DFT results

## orthorhombic Al2In2NSb3 [Pmm2, orthorhombic]
DFT (LDA) results
density of states within about 0.2 eV of the Fermi energy: 0.150 states/eV per atom

## tetragonal NiPtLa2N [P4/mmm, tetragonal]
DFT-PBEsol results
elastic modulus C33: 247.5 GPa
elastic modulus C44: 22.65 GPa
VRH Poisson's ratio: 0.355
polycrystalline P-wave velocity: 4.185 km/s
v_t (polycrystal): 1.982 km/s
Debye temperature Θ_D from the average sound velocity: 248.7 K

## Zr3TaCN3 [Amm2]
DFT-PBEsol results
remark: without LO-TO splitting
highest-frequency Γ mode without LO–TO splitting: 639 cm⁻¹

## tetragonal AgIrBa2C [P4/mmm, tetragonal]
DFT-PBEsol results
in-plane ρ_0 × λ (⊥ c): 37.46 10⁻¹⁶ Ω m²
ρλ figure of merit for c-axis transport: 9.000 10⁻¹⁶ Ω m²
VRH Poisson's ratio: 0.311

## rhombohedral In4ZnN4S [R3m, rhombohedral], (0001) biaxial strain, ε = -2%
r²SCAN+SOC results
E(ε) − E(0): 10.76 meV atom⁻¹
average in-plane normal stress (+ tensile, − compressive): -5.407 GPa

## tetragonal Si2CGe [I-42d, tetragonal]
DFT-r2SCAN results
theoretical band gap: 0.7 eV

## hexagonal Cu2Hf [P6/mmm, hexagonal], (0001) biaxial strain, ε = +1.5%
DFT-HSE06 results
remark: doubtful
E(ε) − E(0): 6.095 meV atom⁻¹

## tetragonal RhSrGe3 [I4mm, tetragonal]
SevenNet-0 (machine-learned potential) results
bulk elastic modulus: 77 GPa

## Zr2GeSnO8 [I-4]
DFT-HSE06 results
theoretical minimum vertical band gap: 5.451 eV

## hexagonal HfTe2 [P6_3mc, hexagonal]
r²SCAN+D3(BJ) results
a-axis lattice constant: 3.973 Å
c: 13.75 Å
D_calc: 7.660 g/cm3
average nearest-neighbor distance ⟨d_NN⟩: 2.881 Å
d_min(Hf–first shell): 2.879 Å
maximum first-shell Hf–neighbour separation r_max: 2.885 Å

## orthorhombic Ga2IrSc [Cmcm, orthorhombic], uniaxial [010] strain of +3%
DFT (LDA) results
density of states within about 0.2 eV of the Fermi energy: 0.603 states/eV per atom
E(ε) − E(0): 6.510 meV atom⁻¹
applied uniaxial stress (σ > 0 for tension): 4.388 GPa

## hexagonal MoCoN2 [P6_3/mmc, hexagonal]
DFT (LDA) results
net magnetic moment μ: 0.7 Bohr magnetons per atom

## monoclinic Cu4Tl2KRbTe4 [C2/m, monoclinic]
DFT-PBEsol results
D_calc: 6.490 g/cm3
average nearest-neighbor distance ⟨d_NN⟩: 2.845 Å
a-axis lattice constant: 21.34 Å
lattice parameter b: 4.385 Å
c: 7.586 Å
conventional-cell β: 110.7 °

## orthorhombic Mo4NbSi [Amm2, orthorhombic]
HISS results
density of states within about 0.4 eV of the Fermi energy: 0.538 states/eV per atom
highest Gamma-point phonon wavenumber of the calculated cell: 337.1 cm⁻¹
excess enthalpy over a mechanical mixture of Cmmm Nb5Si and Cmmm Mo5Si: -33.12 meV atom⁻¹

## GaAl3As2PSb [Pm]
PET-OMAD-S (machine-learned potential) results
remark: without LO-TO splitting
highest-frequency Γ mode without LO–TO splitting: 398 cm⁻¹

## Sc4Zn3Mg [R-3m]
DFT-r2SCAN results
D_calc: 4.267 g/cm3
average nearest-neighbor distance ⟨d_NN⟩: 2.854 Å
a-axis lattice constant: 4.793 Å
c: 23.49 Å
avg. NN distance at the Mg site (14 neighbors): 3.133 Å